Simulation summary

orthorhombic intermetallic Fe6In2SnPb3 in Imm2, No. 44 by PET-OMat-S (machine-learned potential) (remark: not the ground state) => GH 41.97 GPa, Hill Young's modulus EH 105.2 GPa, maximum zone-centre phonon frequency ω_max of the modelled cell 228.9 cm⁻¹, alloy formation enthalpy from the P6/mmm parent compounds Fe3InSn2 and Fe3InPb2 4.23 meV/atom, Poisson's ratio (Voigt–Reuss–Hill average) 0.253, isotropic aggregate VP 3.680 km s⁻¹
Rb2LiLuCl6 in Fm-3m by DFT (PBEsol) => GH 13.18 GPa, Hill Young's modulus EH 33.47 GPa, elastic modulus C11 40.69 GPa, elastic modulus C12 16.04 GPa
monoclinic lanthanum tantalum oxide LaTaO4 in C2/c, No. 15 by MACE-MPA-0+D3(BJ) (machine-learned potential) => GH 59.29 GPa, Hill Young's modulus EH 155.0 GPa, Poisson's ratio (Voigt–Reuss–Hill average) 0.307, isotropic aggregate VP 5.253 km s⁻¹, transverse wave speed cT in a polycrystalline solid 2.773 km s⁻¹, Debye temperature (elastic) 385.0 K
tetragonal zirconium titanium niobium nitride Zr2TiNbN4 in P4mm, No. 99 by MACE-MPA-0 (machine-learned potential) => GH 108.1 GPa, Hill Young's modulus EH 285.3 GPa, elastic modulus C11 424.9 GPa, elastic modulus C12 243.9 GPa, elastic modulus C13 149.8 GPa, elastic modulus C33 445.5 GPa
hexagonal intermetallic Co4Fe3Ni in P-6m2, No. 187 by MEAM (force field) => GH 76.03 GPa, Hill Young's modulus EH 203.3 GPa, elastic modulus C11 292.2 GPa, elastic modulus C12 159.3 GPa, elastic modulus C13 150.0 GPa, elastic modulus C33 379.4 GPa
monoclinic iron rhodium sulfide FeRhS4 in P21/c, No. 14 by SevenNet-0 (machine-learned potential) => GH 43.49 GPa, Hill Young's modulus EH 117.1 GPa, Poisson's ratio (Voigt–Reuss–Hill average) 0.346, isotropic aggregate VP 5.814 km s⁻¹, transverse wave speed cT in a polycrystalline solid 2.823 km s⁻¹, Debye temperature (elastic) 386.8 K
cubic intermetallic TaV3Mo2Os2 in Pn-3m, No. 224 by SevenNet-l3i5 (machine-learned potential) => GH 53.30 GPa, Hill Young's modulus EH 149.1 GPa, maximum zone-centre phonon frequency ω_max of the modelled cell 241.7 cm⁻¹, alloy formation enthalpy from the Fm-3m parent compounds Ta2MoOs and V2MoOs 10.83 meV/atom, Poisson's ratio (Voigt–Reuss–Hill average) 0.399, isotropic aggregate VP 4.980 km s⁻¹
monoclinic Na5AuBrCl3 in Cm, No. 8 by PET-MAD-S 1.6 (machine-learned potential) => GH 13.66 GPa, Hill Young's modulus EH 34.56 GPa, maximum zone-centre phonon frequency ω_max of the modelled cell 204.2 cm⁻¹, alloy formation enthalpy from the C2/m parent compounds Na5AuCl4 and Na5AuBr4 2.752 meV/atom, Poisson's ratio (Voigt–Reuss–Hill average) 0.265, isotropic aggregate VP 3.494 km s⁻¹